| Formula | Symmetry | System | Theory | Remark | Result |
|---|---|---|---|---|---|
| Cu3 Ni2 Pt1 (010) surface | Cm, no. 8 | film thickness 3.9 Å | HSE06 | doubtful | spin polarisation of the electronic states near the Fermi level -3.51 % |
| Co12 P7 Zr2 | P-6, no. 174 | tellurium-for-phosphorus substitution (site 1 of 3), 1 out of 14 | r²SCAN | doubtful: the average over energy may be far from the value at the Fermi level itself, and can even change the other way | spin polarisation of the electronic states near the Fermi level 22.72 % |
| Fe1 S2 Tl1 | C2/m, no. 12 | neutral missing sulfur atom (site 1 of 2), 32-atom host supercell | r²SCAN | - | spin polarisation of the electronic states near the Fermi level 69.60 %; net spin magnetisation per cell 26 Bohr magnetons; largest local magnetic moment (spin contribution) 3.212 Bohr magnetons |
| Li3Cu2O4 | C2/m | - | PBEsol | doubtful | spin polarisation of the electronic states near the Fermi level 41.60 % |